DFT results

[DFT-r2SCAN] monoclinic CdAlSiN₃ (No. 4): lowest optical-branch frequency at the BZ center (negative for an imaginary mode) = 114.4 cm^-1
[DFT-r2SCAN] cubic IrPdCuGa (No. 216): lowest optical-branch frequency at the BZ center (negative for an imaginary mode) = 147.6 cm^-1
[PET-MAD-S 1.6 (machine-learned potential)] MoPt2-type VPt₂ (No. 71), (001)-plane biaxial strain: +2%: lowest optical-branch frequency at the BZ center (negative for an imaginary mode) = 92.42 cm^-1
[DFT (LDA)] tetragonal MgCd₂HgTe₄ (No. 111), at 1 GPa: lowest optical-branch frequency at the BZ center (negative for an imaginary mode) = 18.52 cm^-1
[r2SCAN+D3(BJ)] orthorhombic Ga₃AlP₂As₂ (No. 25): lowest optical-branch frequency at the BZ center (negative for an imaginary mode) = 74.05 cm^-1, mean electronic dielectric constant ε∞ = 9.521, mean long-wavelength refractive index = 3.086
[DFT-PBEsol] tetragonal ScGaAlN₃ (No. 107), (110)-plane biaxial strain: +1.5%: lowest optical-branch frequency at the BZ center (negative for an imaginary mode) = 62.28 cm^-1
[DFT-PBEsol] SrAg2InGe (Imm2): lowest optical-branch frequency at the BZ center (negative for an imaginary mode) = 61.41 cm^-1
[DFT-PBEsol] cubic AuCdCuZn (No. 216): lowest optical-branch frequency at the BZ center (negative for an imaginary mode) = 103.8 cm^-1
[PET-MAD-S 1.6 (machine-learned potential)] KAgF2 (P63/mmc): lowest optical-branch frequency at the BZ center (negative for an imaginary mode) = 32.17 cm^-1
[HISS] cubic ScIn₃N₄ (No. 215): lowest optical-branch frequency at the BZ center (negative for an imaginary mode) = 131.8 cm^-1
[DFT-r2SCAN] trigonal MgZn₇S₇Se (No. 156): lowest optical-branch frequency at the BZ center (negative for an imaginary mode) = 29.85 cm^-1, average lattice thermal conductivity at room temperature = 15.26 W m-1 K-1, κL (⊥ c, 300 K) = 17.12 W m-1 K-1, c-axis component of the lattice thermal conductivity tensor at room temperature = 11.53 W m-1 K-1, directionally averaged lattice thermal conductivity at room temperature without isotope scattering = 16.13 W m-1 K-1
[DFT-r2SCAN] trigonal YKSe₂ (No. 164): lowest optical-branch frequency at the BZ center (negative for an imaginary mode) = 83.46 cm^-1, average lattice thermal conductivity at room temperature = 4.151 W m-1 K-1, κL (⊥ c, 300 K) = 5.318 W m-1 K-1, c-axis component of the lattice thermal conductivity tensor at room temperature = 1.815 W m-1 K-1, directionally averaged lattice thermal conductivity at room temperature without isotope scattering = 4.235 W m-1 K-1
[DFT-HSE06] tetragonal YAg₅Sb (No. 123) (remark: doubtful: it relaxed to a cell whose proportions differ from the given one's by over 8%): lowest optical-branch frequency at the BZ center (negative for an imaginary mode) = 13.64 cm^-1
[PET-MAD-S 1.6 (machine-learned potential)] CsPtH2 (Cmcm), on the lattice of FrPtH2: lowest optical-branch frequency at the BZ center (negative for an imaginary mode) = 46.58 cm^-1
[DFT-r2SCAN] rhombohedral Hf₂B (No. 166): lowest optical-branch frequency at the BZ center (negative for an imaginary mode) = 47.08 cm^-1
[DFT-PBEsol] monoclinic CdHg₂TeSSe (No. 4): lowest optical-branch frequency at the BZ center (negative for an imaginary mode) = 22.28 cm^-1